First-principles data

HSE run on HfO2 (hafnium oxide) (Pca2_1), C_O–Mg_Hf pair, lowest formation energy configuration for each q (remark: an unsure charge correction; not checked against measurements) finished: V_rel (q = +4, E_F = VBM) = 7.0 Å³, relaxation volume in charge state +4 with the Fermi level at the conduction band minimum = 12.6 Å³
LDA run on ZrO2:Ti (Pca2₁, Ti on 6.25% of cation sites), film orientation (001), biaxial strain -2%, one Zr30Ti2O64 SQS, switching path: uniform, via tetragonal (remark: not checked against measurements) finished: polarisation switching barrier = 41.8 meV per formula unit, total energy change on polarization reversal with the dopant configuration frozen = 2.6 meV per formula unit, P_sp (half the switching charge along c) = 63.2 μC/cm2
HSE run on O vacancy near the SiO2/GaN interface, polar faces of GaN, GaN(0001)/a-SiO2, Ga face, interface 1, 0.7 Å into a-SiO2, site coordinated by 2 Ga + 1 Si (remark: one site in one model) finished: total spin magnetic moment (q = 0) = 0.00 Bohr magnetons, shortest Si-Ga distance across the vacancy in charge state 0 = 2.47 Å
HSE06-D3(BJ)//r2SCAN+rVV10 run on hydroxylated monoclinic-phase ZrO2 (-111), bridging OH site density 4.5 per nm², reaction O-H* + BCl3 → O-BCl2* + HCl (first ligand exchange), 1.33 nm² simulation cell (remark: r2SCAN+rVV10 missed its lab check on barriers) finished: energy barrier measured from the adsorbed state = 1.10 eV, TS energy vs. separated reactants = -1.44 eV, reverse barrier from an intermediate = 1.91 eV
LAK on r2SCAN geometries run on low-density non-crystalline InGaZnO4 (mass density 5.24 g/cm³), In atom (bonded to 6 O and 1 H; to 5 O without the defect; 2.39 Å from the defect) at an O vacancy holding one H (charge -1; as H on metal; the missing O was bonded to 2 In and 1 Zn; nearest metals In at 1.6 Å, In at 1.8 Å, Zn at 2.2 Å, Zn at 2.6 Å and In at 3.4 Å) (remark: such values missed their lab check, which had only other elements; a learned potential made the glass; metals trap two of the electrons, and in HSE06 such forms are almost never as stable as charge +1) finished: ¹¹⁵In NMR quadrupolar coupling parameter C_Q = -229 MHz
transition-state theory on r2SCAN+rVV10 with PBEsol's prefactor run on single Mo adatom on W(110) with 0.25 ML Mn substituted into the top layer (remark: not checked against measurements; the added element's arrangement is assumed) finished: adatom hop rate per path along the easy diffusion direction at 25 °C = 0.042 s⁻¹, adatom hop rate per path along the easy diffusion direction at 100 °C = 24 s⁻¹, adatom hop rate per path along the easy diffusion direction at 250 °C = 34000 s⁻¹, adatom hop rate per path along the easy diffusion direction at 400 °C = 1.9e+06 s⁻¹
HSE06-D3(BJ)//r2SCAN+rVV10 run on H-terminated Ge(111) (one H per surface Ge atom), etch step (*Ge)3GeF + HCl(g) → (*Ge)2GeClF + *GeH (HCl breaking the Ge-Ge back bond), lateral cell size: 1.25 nm² (remark: its k-points omit Γ, so the gap may be too wide) finished: calculated pre-reaction bandgap of the thin slab with surface states = 1.82 eV, vacuum-aligned HOMO level of the starting slab = -5.18 eV, lowest unoccupied level of the slab relative to the vacuum level before reaction = -3.36 eV, calculated gap between the highest occupied and lowest unoccupied levels of the thin slab at the TS, including surface states = 1.66 eV, calculated electronic band gap of the product-adsorbed thin slab, with surface states included = 1.80 eV
TASK run on V_O + 2 H near the amorphous SiO2/amorphous InGaZnO4 interface, model 2, 2.3 Å from interface 1 on the amorphous InGaZnO4 side (remark: one site in one model; a metastable level in HSE06; the same calculation in HSE06 missed its lab check) finished: +1/0 trap level above the valence band edge of amorphous InGaZnO4 = 1.30 eV
PBEsol on rescaled r2SCAN geometries run on Al3Ti (titanium trialuminide) (I4/mmm), freestanding (112) thin film (t = 1.14 nm), D022 structure, 5 atomic layers (remark: not checked against measurements) finished: per-atom excess energy E_exc vs. bulk (0 K) = 0.287 eV atom⁻¹, effective surface energy γ_eff at 0 K (excess energy per nominal area) = 1.68 J/m^2
PBEsol + harmonic transition-state theory on rescaled r2SCAN geometries and vibrations run on TiAl (P4/mmm), C migration by the interstitial mechanism, in the slowest direction, along [001] (remark: not checked against measurements; run without spin, though r2SCAN would give the crystal moments; reaching this path from the most stable site may cost more) finished: log10 of the diffusion coefficient in m²/s at 100 °C = -40.2, log10 of the diffusion coefficient in m²/s at 400 °C = -24.5, log10 of the diffusion coefficient in m²/s at 800 °C = -17.4, activation energy for diffusion from the Arrhenius slope at 400 °C = 2.60 eV, base-10 logarithm of the Arrhenius prefactor for diffusion in m²/s at 400 °C = -5.1
r²SCAN run on monoclinic gallium oxide, point defect C_i, spin-polarized, total moment 1 μB at charge state +3 and 0 μB at charge state +2, not the lowest-energy structure but a metastable one at charge state +3 (remark: one charge is never the lowest (negative U); such energies were too low in their lab check) finished: vertical photoluminescence energy for electron capture at charge +3 = 0.75 eV
r²SCAN run on cobalt atom replacing aluminum at the Σ3 [1-10](112) symmetric tilt grain boundary in NiAl of CsCl type, Al substitutional site, 1.3 Å off the boundary plane, 1 solute/0.80 nm² (remark: not checked against measurements; may not be fully relaxed) finished: E_seg vs. substitutional solute in bulk NiAl (E_seg < 0: segregation favored) = -0.29 eV
HSE run on Si DB with three Si nearest neighbours near the interface of Si(001)/SiO2/ZrO2, 0.6 Å inside the Si from interface 1, where its top (001) surface meets SiO2 (remark: one site in one model; this method failed its lab check) finished: U_eff (q = 0) = 0.82 eV
PBE0-D3(BJ) on r2SCAN+rVV10 geometries run on hydrogenated amorphous silicon nitride (SiN:H) with 20% H (modelled as Si44N62H26), reaction Si-N + H2O → Si-OH + H-N of one molecule with one Si-N bond, at one 1.8 Å bond picked as typical, with the attacked Si bonded to 4 N, and the leaving N to 3 Si at angles of 113° and 140° to the bond (remark: the same calculation in r2SCAN+rVV10 missed its lab check on reaction energies; the glass is a bond-switching model; the attacked bond doesn't fully break; includes a lasting rearrangement of the glass) finished: net reaction energy E_rxn (reference: molecule in vacuum and empty glass matrix, negative values favorable) = 1.24 eV
CCSD(T)//ωB97X-D3(BJ) run on gas-phase dissociative ionization e⁻ + SiEt2Cl2 → SiEtCl2 + C2H5⁺ + 2 e⁻ (remark: not checked against measurements) finished: minimum energy thermochemically required for the reaction at 0 K = 11.94 eV
r2SCAN+rVV10 run on Si(100) 2×1 with both atoms of every dimer bearing one F, etch step (*Si)2(*SiF)SiF + H(g) → (*Si)2SiHF + *SiF• (H• breaking the Si-Si dimer bond), in-plane supercell area: 1.18 nm2 (remark: not checked against measurements) finished: energy of the product relative to the separated reactants = -1.46 eV
r²SCAN run on Cu (copper) (Fm-3m), interstitial C-C pair, 108-atom host supercell, solutes separated by 4.38 Å, no host atom adjacent to both, 6 copper atoms around each carbon (remark: not checked against measurements; may not be converged with the k-mesh) finished: binding energy (positive for attraction) = 0.014 eV
r2SCAN + a Boltzmann size-effect model run on B2 IrAl (Pm-3m), (001) surface orientation, [100] transport direction, no grain boundaries, purely diffuse surface scattering (remark: not checked against measurements; its bulk resistivity comes from a calculation that missed its lab check) finished: ρ(295 K) of a square wire, w = h = 5 nm = 63.2 micro-ohm cm, ρ(295 K) of a square wire, w = h = 10 nm = 34.4 micro-ohm cm, ρ(295 K) of a square wire, w = h = 20 nm = 19.5 micro-ohm cm
B2GP-PLYP-D3(BJ)//ωB97X-D3(BJ) run on gas-phase electron–TeF6 collision process yielding the TeF5⁺ fragment ion, a neutral F atom and 2 free electrons (remark: not checked against measurements) finished: minimum energy thermochemically required for the reaction at 0 K = 14.92 eV
r2SCAN+rVV10 run on bare 4H-SiC(11-20), etch step CH3F(g) → CH3 (on 1 Si) + F (on 1 Si) (CH3F breaking its C-F bond), in-plane supercell area: 1.07 nm2 (remark: its electronic state is in doubt) finished: reaction ZPE change, ΔZPE_rxn (product minus separated reactants) = 0.00 eV
RPBE ΔSCF on r2SCAN+rVV10 geometries run on bare C54-TiSi2(001), surface Ti atom (bonded to 7 Si, and to O and C of the adsorbate; 0.1 Å above the adsorbate-free surface's top heavy atom) beside intact adsorbed CoCp(CO)2, coverage 0.64 per nm² (remark: its lab check passed, but had no case like this; the thin slab distorts; the surface is metastable, as it has a lower form; its calibration, in a metal, may not carry over; at best metastable, as a reacted form is lower; a bond of the surface opens) finished: Ti 2p3/2 binding energy (referenced to the Fermi level, calibrated to one measured line) = 454.03 eV
ωB97X-D3(BJ) run on gaseous NH3, name: ammonia finished: net Hirshfeld charge on the N atom = -0.33 e, Hirshfeld charge on each H atom = 0.11 e
rev-vdW-DF2 run on a parallel bilayer of MgCl2 on H-MoTe2 in AbA BcA stacking, sites lettered from the bottom, anions in capitals, strained to a common lattice (remark: not checked against measurements; sensitive to the choice of valence shells) finished: perpendicular distance between facing atomic planes of neighbouring layers = 3.404 Å
LDA on PBEsol geometries run on RhSi (rhodium silicide) (Pnma), randomly located rhodium vacancy defects (V_Rh), 12% of Rh sites, equivalent to 6.0 per 100 total lattice sites finished: density of states at the Fermi level = 0.32 states/(eV atom)